DFT results

Q: What does DFT (PBEsol) give for cubic BaTiO3 (#221) (Pmmm initial structure)?
A: The total-energy difference E − E_P4mm is 3.56 meV atom⁻¹.

Task: estimate the DFT (PBE) result for KNbO3 (Amm2).
Answer: total-energy difference E − E_P4mm -2.00 meV atom⁻¹